RaAs3 [C2/m] | HSE06 | density of states within about 0.4 eV of the Fermi level: 0.040 states/eV per atom
ordered Mo0.5W2.5Ir2Ni [Cm] | r²SCAN | density of states within about 0.4 eV of the Fermi level: 0.714 states/eV per atom | energy of mixing from Mo3Ir2Ni and W3Ir2Ni in the P-6m2 structure: 0.984 meV/atom
La3BiSe2(10-10) [P-3m1], film 7.6 angstroms in thickness | SCAN+rVV10 | electron affinity: 3.04 eV
Ba3Au [Cmcm], neutral Ba vacancy (14-fold site), 24-atom cell | MS-B86bl | density of states within about 0.4 eV of the Fermi level: 1.208 states/eV per atom
BeCu2SnTe4 [I-4] | HSE12s | computed widest gap near the Fermi level: 1.038 eV | computed gap between filled and empty levels: 1.038 eV
Ag6GaSn [P4/mmm], Pd substitutional on Ag (PdAg) (next to 8 Ag and 4 Ga), 1 of 24 replaced | PBEsol | density of states within about 0.4 eV of the Fermi level: 0.305 states/eV per atom
In3P2As [P63mc] | HSEsol | computed band gap: 0.89 eV
NiAsO4(110) [I41md], film 13.2 angstroms in thickness | GAM (remark: doubtful: it includes the strain energy of another functional's geometry) | surface energy: 0.22 J/m²
MgHg2Te3 [Cc] | PBEsol+D3(BJ) | mean electron effective mass: 0.04 electron masses
Ta3TiC4, thin film exposing the (11-20) face, t_film ≈ 8 Å, surface ∥ parent {110}_cubic | PBEsol | work function: 4.00 eV
Sr2NiH5 [I4mm], neutral Sr-site vacancy (VSr), simulation box of 32 atoms | AM05 | density of states within about 0.4 eV of the Fermi level: 0.203 states/eV per atom
ZrCoGe [Pnma] | r²SCAN | lattice constant a: 6.541 Å | lattice constant b: 3.923 Å | lattice constant c: 7.171 Å | density: 8.041 g/cm³ | mean distance to the nearest neighbour: 2.501 Å | mean distance from Zr to its 16 nearest neighbours: 3.036 Å
ScGe3 [P63/mmc] | LDA | density of states within about 0.4 eV of the Fermi level: 0.471 states/eV per atom
ScI3 [R-3], 2D sheet, 1L nanosheet | LDA | ionization potential: 6.49 eV
HfZrSe2Te2 [P-3m1], neutral Hf-on-Zr antisite, 48-atom cell, from the pure elements | r2SCAN+D3(BJ) | formation energy: 0.16 eV
Ag3GeS4(010) [Pmn21], film 13.6 angstroms in thickness | PBEsol | density of states within about 0.2 eV of the Fermi level: 0.560 states/eV per atom
Fe5Sn [P-3m1], neutral Sn-on-Fe antisite (next to 8 Fe and 3 Sn), 36-atom cell | HSE06 | density of states within about 0.4 eV of the Fermi level: 0.274 states/eV per atom | spin polarisation near the Fermi level: -17.82 % | largest spin moment on one atom: 3.009 μB
ScV2Ga4(101) [I4/mmm], film 12.0 angstroms in thickness | r²SCAN | surface energy: 1.65 J/m²
Sc4Ir3Ag [R-3m] | PET-OMat-S (machine-learned potential) | bulk modulus: 135 GPa
InNiO3 [Pnma] | r²SCAN (remark: doubtful: two programs disagree under PBEsol) | net magnetic moment: 0.20 μB per atom
orthorhombic perovskite ScAlO3, Hf substitutional on Al (HfAl), 1 of 8 replaced | HISS (remark: doubtful: differences from other cells or methods may come from unequal k-meshes, smearings or other settings) | largest spin moment on one atom: 0.200 μB
ordered Hf0.5Ti0.5VGe [I4mm], Mg substitutional on Ti (Mg_Ti), 1 of 5 replaced | HSE06 | density of states within about 0.4 eV of the Fermi level: 0.399 states/eV per atom
Y2Ir3Ga [P63/mmc], neutral Y on the Ir site (YIr), simulation box of 36 atoms | BEEF-vdW | density of states within about 0.4 eV of the Fermi level: 0.623 states/eV per atom
ordered Sb2Se2.5S0.5, 2D sheet | HSE06@PBE | computed band gap: 1.33 eV
La3Ni2Ge2 [Immm] | PBEsol | formation energy: -0.65 eV per atom
Co5Cu [P-6m2] | PBEsol | volume: 10.5 Å³ per atom
SrCa5S6 [C2/m] | PBEsol | hole mass (harmonic mean over directions): 0.477 m_e | shear modulus (Hill average): 40.25 GPa | Young's modulus (Hill average): 98.66 GPa | Poisson's ratio (Hill average): 0.226 | longitudinal speed of sound in a polycrystal: 6.277 km/s
Cd4FeOSe4 [I-4] | LDA | density of states within about 0.2 eV of the Fermi level: 0.477 states/eV per atom | spin polarisation near the Fermi level: -97.31 % | largest spin moment on one atom: 3.476 μB
RbY2TlS4(11-20) [P-6m2], film 10.0 angstroms in thickness | LDA | electron affinity: 2.43 eV
Ba2PtPdGa6(11-20) [R-3m], film 6.5 angstroms in thickness | r²SCAN | surface energy: 0.83 J/m²
ScHf2Co4Si4 [C2/m], neutral Hf on the Co site (HfCo), 33-atom cell, μ_i = μ_i(pure element) | r2SCAN+rVV10 (remark: doubtful: it includes the strain energy of another functional's geometry) | formation energy: 1.76 eV
Sc3Zr(110) [P4/mmm], film 9.0 angstroms in thickness | r²SCAN | work function: 2.93 eV